Calculations on Ca3Mg4 (P63/m, #176) with GGA-PBEsol (remark: without LO-TO splitting) yield a highest Γ-point phonon frequency of 205 cm^-1. Calculations on Hf6C3N2O (C2/m, #12) with GGA-PBEsol (remark: without LO-TO splitting) yield a highest Γ-point phonon frequency of 665 cm^-1. With PET-OMat-S (machine-learned potential), we obtain for Pb3S2Se (Immm, #71) (remark: without LO-TO splitting) a highest Γ-point phonon frequency of 190 cm^-1. With bond-order (force field), we obtain for Cd2ZnTe3 (C2, #5) (remark: without LO-TO splitting) a highest Γ-point phonon frequency of 229 cm^-1. With PET-OMAD-S (machine-learned potential), we obtain for Au2CuSn4 (C2/m, #12) (remark: without LO-TO splitting) a highest Γ-point phonon frequency of 194 cm^-1. Calculations on SrIrBN (P4/nmm, #129) with MACE-MPA-0 (machine-learned potential) (remark: without LO-TO splitting) yield a highest Γ-point phonon frequency of 1068 cm^-1. Calculations on CoCu6Al (R-3m, #166) with EAM (force field) (remark: without LO-TO splitting) yield a highest Γ-point phonon frequency of 282 cm^-1. With rVV10, we obtain for SnHgSe2 (R3m, #160) (remark: without LO-TO splitting) a highest Γ-point phonon frequency of 181 cm^-1. Calculations on V5GaAl2 (I4/mmm, #139) with PET-OMat-S (machine-learned potential) (remark: without LO-TO splitting) yield a highest Γ-point phonon frequency of 391 cm^-1. Calculations on Ni3GeSi2 (P21/m, #11) with SevenNet-0 (machine-learned potential) (remark: without LO-TO splitting) yield a highest Γ-point phonon frequency of 387 cm^-1. With PET-OMat-S (machine-learned potential), we obtain for MoCoGe4 (Pmc21, #26) (remark: without LO-TO splitting) a highest Γ-point phonon frequency of 262 cm^-1. Calculations on Ti5Sb3 (I4/mcm, #140) with PET-OMat-S (machine-learned potential) (remark: without LO-TO splitting) yield a highest Γ-point phonon frequency of 296 cm^-1.